* V3Si2O8 (space group Cmce), (001) surface: DFT (r2SCAN) surface energy per unit area 2.0 J/m²
* La27MgIr17 (space group P1), (101) surface: DFT (r2SCAN) surface energy per unit area 0.8 J/m²
* Be<sub>15</sub>RuO<sub>16</sub>(0 4 1) surface (space group Cm, No. 8): DFT (r2SCAN) surface energy per unit area 1.2 J/m²
* MgPtIn(0 1 3) surface (space group Pnma, No. 62): r²SCAN+rVV10 surface energy per unit area 1.3 J/m²
* CeIr2 (space group Fd-3m), (100) surface: DFT (PBEsol) surface energy per unit area 2.0 J/m²
* Zr<sub>6</sub>N(21-31) surface (space group P-31m, No. 162): r²SCAN+rVV10 surface energy per unit area 2.1 J/m²
* AsPO<sub>5</sub>(0 0 1) surface (space group P2<sub>1</sub>2<sub>1</sub>2<sub>1</sub>, No. 19): DFT (r2SCAN) surface energy per unit area 0.8 J/m²
* Ca5Ga2As6 (space group Pbam), (010) surface: r²SCAN+rVV10 surface energy per unit area 1.0 J/m²
* NbFeP(0 1 3) surface (space group Pnma, No. 62), NSP calculation: DFT (r2SCAN) surface energy per unit area 2.5 J/m²
* Sc<sub>2</sub>MnFe<sub>3</sub>(10-17) surface (space group R-3m, No. 166): DFT (r2SCAN) surface energy per unit area 1.9 J/m²
* HgSc16Ge7Se32 (space group P-43m), (210) surface: DFT (r2SCAN) surface energy per unit area 0.5 J/m²
* YMgNi4 (space group F-43m), (311) surface: DFT (r2SCAN) surface energy per unit area 1.8 J/m²
* 8H-ZnS (space group P63mc), (21-30) surface: DFT (r2SCAN) surface energy per unit area 0.6 J/m²
* Na2SrI4 (space group Cmmm), (201) surface: r²SCAN+rVV10 surface energy per unit area 0.2 J/m²
* magnesium pyrosulfate(1 0 0) surface (space group P2<sub>1</sub>2<sub>1</sub>2<sub>1</sub>, No. 19): DFT (r2SCAN) surface energy per unit area 0.2 J/m²
* CaPt<sub>4</sub>Si<sub>2</sub>(1 0 1) surface (space group Pnma, No. 62): DFT (r2SCAN) surface energy per unit area 1.2 J/m²
* ScAg<sub>2</sub>(0 0 1) surface (space group I4/mmm, No. 139): r²SCAN+rVV10 surface energy per unit area 1.8 J/m²
* YPd<sub>2</sub>In<sub>2</sub>(1 1 1) surface (space group P2<sub>1</sub>/m, No. 11): DFT (r2SCAN) surface energy per unit area 1.1 J/m²
* TlNi3S3 (space group P63/m), (10-10) surface, no spin: DFT (r2SCAN) surface energy per unit area 0.2 J/m²
* alpha-phosphorus sesquisulfide(1 1 1) surface (space group Pnma, No. 62): r²SCAN+rVV10 surface energy per unit area 0.1 J/m²
* Sr<sub>3</sub>Cu<sub>2</sub>Sc<sub>2</sub>O<sub>5</sub>S<sub>2</sub>(1 0 5) surface (space group I4/mmm, No. 139): DFT (r2SCAN) surface energy per unit area 0.8 J/m²
* Mn<sub>4</sub>Ru<sub>3</sub>Ga<sub>2</sub>(0 0 1) surface (space group P-1, No. 2): DFT (r2SCAN) surface energy per unit area 2.0 J/m²
* Zr<sub>4</sub>N<sub>3</sub>(0 0 1) surface (space group C2/m, No. 12): DFT (r2SCAN) surface energy per unit area 2.0 J/m²
* CaCu5-type YCu5 (space group P6/mmm), (21-30) surface: DFT (r2SCAN) surface energy per unit area 1.6 J/m²
* PbLu2O2 (space group I4/mmm), (102) surface: DFT (r2SCAN) surface energy per unit area 0.9 J/m²
* CaRh<sub>2</sub>Sn(2 1 0) surface (space group Fm-3m, No. 225): DFT (r2SCAN) surface energy per unit area 1.2 J/m²
* YZrGe (space group P4/nmm), (001) surface: r²SCAN+rVV10 surface energy per unit area 1.0 J/m²
* AgSbTe(0 1 0) surface (space group Pnma, No. 62): r²SCAN+rVV10 (remark: perhaps lowered by a distortion) surface energy per unit area 0.4 J/m²
* cubic perovskite barium cerate(1 1 0) surface: r²SCAN+rVV10 surface energy per unit area 0.9 J/m²
* HfCd<sub>7</sub>In<sub>16</sub>Ge<sub>8</sub>As<sub>32</sub>(0 0 1) surface (space group I-42m, No. 121): r²SCAN+rVV10 surface energy per unit area 0.8 J/m²
* Mn<sub>5</sub>Co<sub>3</sub>(3 1 0) surface (space group Im-3m, No. 229): DFT (r2SCAN) surface energy per unit area 2.3 J/m²
* SrCaPb (space group Pnma), (102) surface: DFT (r2SCAN) surface energy per unit area 0.7 J/m²